1. Mn3Ga2Al [Cmmm]: PBEsol magnetic moment per atom 1.18 μ_B/atom
2. (001) FePd₃Cu surface [Cmcm, No. 63], film thickness 3.9 Å: PBEsol+SOC magnetic moment per atom 0.87 μ_B/atom
3. (110) TiMnFeAl surface [F4̄3m, No. 216], film thickness 8.2 Å: GAM (remark: doubtful) magnetic moment per atom 0.86 μ_B/atom
4. Ti4CuZn, (110) film, about 10 Å thick, with Ag for the outermost Cu: HSE06 magnetic moment per atom 0.41 μ_B/atom
5. CdCoO2 [P4/mmm]: WC magnetic moment per atom 0.75 μ_B/atom
6. (112̄0) CoPt₃ surface [R3̄m, No. 166], film thickness 5.4 Å: HSE06 magnetic moment per atom 0.92 μ_B/atom
7. PuBr₃ [Cmcm, No. 63]: rVV10+SOC magnetic moment per atom 1.18 μ_B/atom
8. Pt₅Ni, (010)-oriented film, ~12 Å thick: PBEsol magnetic moment per atom 0.24 μ_B/atom
9. Pu2O3 [P-3m1]: vdW-DF2 magnetic moment per atom 2.00 μ_B/atom
10. EuCa2SnPb3 [C2/c]: PBEsol magnetic moment per atom 0.99 μ_B/atom
11. GdSi, (010)-oriented film, ~8 Å thick, outermost Gd replaced by Zr: r²SCAN magnetic moment per atom 1.77 μ_B/atom
12. CrSb₃Se₄S₄ [C2/m, No. 12]: r²SCAN+rVV10+SOC magnetic moment per atom 0.18 μ_B/atom
13. Rb2RuCl4Br2 [I4/mmm], (100) surface, 3.6 Å film: HSE06 magnetic moment per atom 0.22 μ_B/atom
14. KMnCl3 [P4/mbm], (100) surface, 10.3 Å film: PBEsol (remark: not the ground state) magnetic moment per atom 1.00 μ_B/atom
15. (001) V₂Ni₃ surface [Cmcm, No. 63], film thickness 8.2 Å: HSE06 (remark: doubtful) magnetic moment per atom 0.79 μ_B/atom
16. CoAg2Cu3 [P-3m1], (11-20) surface, 8.0 Å film: HSE06 (remark: doubtful: the cells may be in different spin or electronic states, so their differences needn't come from the stated change) magnetic moment per atom 0.33 μ_B/atom